According to HSE, W(In)–V(Ga) in monoclinic Ga1 In1 O4 Zn1 (#10) (Ga and Zn ordered in rows, charge +2, spin 1, on the In site with 6 O at a mean 2.19 Å, about C1 symmetry, nucleus: O with 1 Ga at 1.88 Å and 1 Zn at 1.98 Å, 3.6 Å from the atom with the most spin) has an atomic p spin population ρp (PAW sphere) of 0.670 electrons.
At the CCSD(T)//ωB97X-D3(BJ) level, dissociative electron attachment to gas-phase GeH3F yielding F⁻ and GeH3 (remark: not checked against measurements) shows a 0 K thermochemical threshold energy of 2.04 eV.
At the HSE06-D3(BJ)//r2SCAN+rVV10 with a ωB97M-V cluster correction level, the etch step (*Si)GeI3 + HF(g) → *SiH + GeI3F(g) (HF breaking the last Ge-Si back bond) on Si(111) whose top-layer Si atoms each carry one H (surface area of 1.15 nm² per cell) (remark: not checked against measurements) shows an adsorption energy of the reactant in the initial state, negative when bound of -0.21 eV, a ΔE_rxn (separated reactants → separated products) of 0.50 eV, a reaction energy with products still adsorbed, relative to the separated reactants of 0.01 eV and an E_des of the gaseous product of 0.50 eV.
At the PBEsol ΔSCF on HSE06 geometries level, a Si atom (bonded to 3 O at 1.63 to 1.64 Å and 1 N at 1.70 Å; bonded to the added N; 5.7 Å into the amorphous SiO2 from the interface) at an O vacancy with added NH (charge 0; 6.3 Å into the amorphous SiO2 from the interface) in a stack of a-SiO2/a-InGaZnO4 stack (model 2) (remark: atoms' shifts narrowly missed their lab check; one small model of the interface; the frozen core made Si's shifts 12% too large in test molecules) shows a change in the same atom's Si 2p binding energy on introducing the defect of -0.37 eV, a Si 2p core-level shift in the initial-state approximation, with respect to the same atom in the absence of the defect of -0.26 eV and a final-state term of ΔEB(Si 2p) relative to the same atom in the defect-free model of -0.11 eV.
At the HSE06 (relaxed in HSE06) level, H_i in a-In-Ga-Zn-O (In:Ga:Zn = 2:1:1) (sample mean) (remark: a learned potential made the glass; not checked against measurements; the RPA puts such levels lower in energy; some of its traps are shallow in r2SCAN, and may ionise in a larger cell) shows an E_CBM − ε(+1/-1), each charge state in its own ground-state site of -0.63 eV.
At the LDA level, a 5-layer stack of BN in Ab Ca Ab Bc Ca stacking (stacking order: bottom → top, anions: uppercase) (remark: not checked against measurements) shows a VBM energy with the top-side vacuum level set to zero of -5.738 eV and a CBM vs. vacuum (top surface) of -1.800 eV.
According to r2SCAN-D4//ωB97X-D3(BJ), dissociative electron ionisation of an isolated AlO2 molecule giving neutral AlO, O⁺ and 2 outgoing electrons (remark: not checked against measurements) has a 0 K thermochemical threshold energy of 17.72 eV.
According to harmonic transition-state theory on optB88-vdW//rev-vdW-DF2, the reaction Ru(C2H5)Cp(CO)2* → Ru(cyclo[CCHCHCHCH])(C2H5)(CO)2* + H* on Ru(0001) precovered with 10.1 O per nm² (1.59 nm² cell) (remark: the same calculation in rev-vdW-DF2 missed its lab check on clean surfaces' barriers; may be too fast, as any rise to the separated fragments isn't counted) has a log10 k_fwd (s⁻¹) at 200 °C of 4.8, a log10 k_fwd (s⁻¹) at 300 °C of 6.6 and a log10 k_fwd (s⁻¹) at 400 °C of 7.8.
At the HSE06-D3(BJ)//r2SCAN+rVV10 level, the reaction O-[C4H12NSi]* + Ru(EtCp)2 → O-Ru(EtCp)* + [C4H12NSi]EtCp (Ru(EtCp)2 = bis(ethylcyclopentadienyl)ruthenium) at a full inhibitor layer of bis(dimethylamino)dimethylsilane (bound by SiMe2(NMe2)2 + H* → SiC4H12N* + C2H7N; 2.1 per nm²), less one molecule per cell, on amorphous SiO2 surface with an OH density of 4.1 nm⁻² (A = 1.45 nm² per cell) (remark: not checked against measurements; a higher saddle may lie on the way; an unconfirmed saddle; one patch of a glass that a learned potential made; the reference layer relaxed to a lower form; the slab has a lower form) shows an ETS − E(separated reactants) of 3.21 eV and a ΔE‡ (from the adsorbed state) of 4.25 eV.
At the harmonic transition-state theory on optB88-vdW//rev-vdW-DF2 level, the elementary step Al(CH3)I* + * → AlI* + CH3* on Al-terminated Al3Ta(110) (remark: the same calculation in rev-vdW-DF2 missed its lab check on barriers; the surface itself rearranges; the saddle has no imaginary mode on a rigid slab) shows a lg(k_rev/s⁻¹) at 300 °C, site-normalised, unit coverages of 9.8.
According to GGA-PBEsol, a 4-atom Rh cluster on Rh(111) (lowest heaped or upright form) has a shortest Rh-Rh bond length in the cluster of 2.42 angstrom, a shortest distance to a surface Rh atom of 2.51 angstrom, a total Bader charge of the cluster of 0.07 e, a net Hirshfeld spin moment of the cluster of 0.0 μB and an adhesion energy from a single-point free-cluster reference at the supported geometry (positive if bound) of 9.55 eV.
According to ωB97M-V/SMD//B3LYP-D4, the first saddle point on the reaction path for Si–N bond breaking by water with HF assistance in the water-solvated SiN_x model cluster Si(OH)3-NH2 (3 further explicit waters, etchant at 1 mol/L, associative path; at this point: Si-O forms) has a Wiberg index of the scissile Si–N bond to the leaving group of 0.50, an IAO partial charge of the central Si of 1.89 e, an IAO partial charge of the leaving nitrogen atom of -0.78 e and a bond order (Wiberg) of the nascent Si–O bond of 0.19.
At the PBE0-D3(BJ)//ωB97X-D3(BJ) (ωB97X-V for some structures) level, the gas-phase reaction MoOF4 + SiH3OH → Mo(OSiH3)(OH)F4 (second reactant: a molecular model of a lone silanol, in its smallest model; surface modeled: silica) (remark: not checked against measurements) shows an enthalpy of activation at 298 K (singlet pathway, from separated reactants) of 81.2 kJ/mol.
At the B2GP-PLYP-D3(BJ)//ωB97X-D3(BJ) level, dissociative ionization of gas-phase SiHFBr2 by electron impact to give SiHFBr⁺ + Br + 2e⁻ (remark: not checked against measurements) shows a 0 K thermochemical threshold energy of 11.88 eV.
At the ωB97M-V//r2SCAN+rVV10 level, the reaction C6H6N* + H* → aniline at a full inhibitor layer of aniline (bound by aniline + OH* → C6H6N* + H2O; 4.2 per nm²) on amorphous HfO2 with 6.7 OH per nm² (1.19 nm² cell) (remark: r2SCAN+rVV10 missed its lab check on layers' densities and losses; one patch of a glass that a learned potential made) shows a ΔE_rxn (adsorbed products) of -0.47 eV.
At the one-shot HSE06 on r2SCAN+rVV10 orbitals and geometries level, a substrate-free ZrO2 film 8 cation layers thick, cut parallel to the (011) plane of the monoclinic P21/c crystal (uncovered surfaces, 1×2 periodic cell) (remark: not checked against measurements; the k-mesh can miss a band edge) shows an ionisation potential averaged over the two faces of 7.06 eV, a mean electron affinity of the two faces of 1.68 eV and a calculated band-gap energy (counting any surface states) of 5.4 eV.
According to r2SCAN + Boltzmann transport with a constant mean free path, tetragonal Cs2 In3 (#139) (after r2SCAN structural relaxation) (remark: not checked against measurements; its Fermi surface is small, so slight doping could change this greatly; it has a gap, or nearly one, in some functional, so may be no metal) has a transverse orbital magnetoresistance Δρ/ρ at Bλ = 100 T nm (averaged over three axes) of 9.5 %, a transverse orbital magnetoresistance Δρ/ρ at Bλ = 1000 T nm (averaged over three axes) of 380 %, a three-axis-averaged longitudinal orbital magnetoresistance at Bλ = 100 T·nm of 3.0 % and a three-axis-averaged longitudinal orbital magnetoresistance at Bλ = 1000 T·nm of 17 %.
According to r²SCAN, Ag(i) in monoclinic Al7 In1 N8 (#8) (chemically ordered alloy) (remark: this charge state isn't settled) has a closest silver–nitrogen distance, charge state +2 of 2.06 angstrom and a closest silver–nitrogen distance, charge state 0 of 2.08 angstrom.
According to HSE, a near-interface Si dangling bond with three Si neighbours in HfO2/SiO2/Si(001) (0.6 Å into the Si from interface 4, the lower (001) face of Si against SiO2, total charge 0, reaction: Si• + H2 → Si-H + H) (remark: one path at one site in one model; the released atom ends up bonded, not free; an end point may not be fully relaxed; the path dips below its end; this method missed its lab check) has a reaction energy of 0.34 eV.
At the r2SCAN+rVV10 level, the 180° domain wall on (31-40) in wurtzite AlN (an IDB* with a kink every 3½ cells, whose step moves those kinks, at -1% biaxial strain across the polar axis) shows a mean Al bond length inside a domain of 1.879 angstrom, a mean bond length of Al at the wall of 1.872 angstrom and an average Al bond length at the saddle point of domain-wall motion of 1.870 angstrom.
At the RPBE on rescaled rev-vdW-DF2 geometries level, O diffusion into the Al/Sc-terminated Al3Sc(111) surface (10.3 at./nm² of adsorbed O (9 per simulation cell), surface-to-subsurface migration of the weakest-bound atom between its most stable sites, final depth up to 2.15 Å, others as surface spectators) (remark: not checked against measurements; the layer reconstructs the surface, and other reconstructions may be lower) shows an overall energy barrier without zero-point correction of 1.46 eV.
At the rev-vdW-DF2//r2SCAN+rVV10 level, the reaction RuO4 → RuO3* + O* at a full inhibitor layer of HCOOH (bound by HCOOH → CHO2* + ½ H2; 6.7 per nm²), less one molecule per cell, on pristine Cu(111) (A = 1.48 nm² per cell) (remark: not checked against measurements; from a constrained structure, not a true saddle; its electronic state is in doubt; the inhibitors move aside, over an unknown barrier) shows an ETS − E(separated reactants) of -0.79 eV, a ΔE‡ (from the adsorbed state) of 0.95 eV and a shift of the transition-state energy by the inhibitor, inhibited less uninhibited surface, each at its best site of 1.00 eV.
According to RPBE//rev-vdW-DF2, NiF2 adsorbed on Ni/Si-terminated NiSi(010) (axes b < a < c) (remark: the same calculation in rev-vdW-DF2 missed its lab check on binding energies; some starts fell apart, so it may be short-lived) has a harmonic ΔG_ads at 200 °C, 10 Pa of -1.05 eV, a harmonic ΔG_ads at 300 °C, 10 Pa of -0.80 eV and a harmonic ΔG_ads at 400 °C, 10 Pa of -0.54 eV.
According to PBE0-D3(BJ)//ωB97X-D3(BJ), the gas-phase ion-pair formation e⁻ + SeMe(NHMe) → SeMe⁻ + NHMe⁺ (rearranged) + e⁻ (remark: not checked against measurements) has a 0 K thermochemical threshold energy of 6.62 eV.